First-principles data

Formula & Symmetry & Theory & Remark & Formation enthalpy [eV/atom] \\
\hline
Co2Ga2Sr & I4/mmm & SevenNet-0 (machine-learned potential) & - & -0.23 \\
MoO6Ta2 & P4_2/mnm & HSE06 & - & -2.46 \\
BiPt2Sn & Pmmn & PET-OMAD-S (machine-learned potential) & - & -0.42 \\
MgAl2Se4 & I-42m & HSE06 & - & -1.13 \\
PtRu2Si6Zr6 & Immm & vdW-DF2 & doubtful: it includes the strain energy of another functional's geometry & -0.65 \\
Cu2GaLaSn & P4/nmm & PBEsol & - & -0.50 \\
Br6Cd2Sn & C2/m & PET-MAD-S 1.6+D3(BJ) (machine-learned potential) & - & -1.14 \\
CrPt12Pd3 & P4/mmm & SCAN+rVV10 & doubtful: it includes the strain energy of another functional's geometry & -0.13 \\
Mn6Co5Ni & Immm & BEEF-vdW & doubtful: it includes the strain energy of another functional's geometry & -0.06 \\
Pt2S2Se5TeZr2 & Pm & rev-vdW-DF2 & - & -0.82 \\
Al5Ni & P-3m1 & MACE-MPA-0 (machine-learned potential) & - & -0.15 \\
C5Ge3 & Cm & LDA & - & 0.76 \\